First-principles data

Q: What does r²SCAN give for Sn substituting for W at the (211) twin boundary in C11b WSi2 (most open W substitutional site, solute coverage 1/0.85 nm⁻²) (remark: not checked against measurements)?
A: The E_seg relative to a substitutional site in bulk WSi2 (negative if bound) is -1.29 eV.

Q: What does r²SCAN give for Mn substituting for W at the coincidence interface of tetragonal WSi2(110) with Si-terminated 3C-SiC(111) (substituting on the most open W site, one solute atom per 0.71 nm², matched at 4:9 surface cells, rotated by 0.2°, SiC strained by -1.7% and -2.5%) (remark: not checked against measurements; an idealized interface, with no sites tried inside the SiC)?
A: The E_seg relative to a substitutional site in bulk WSi2 (negative if bound) is -0.64 eV.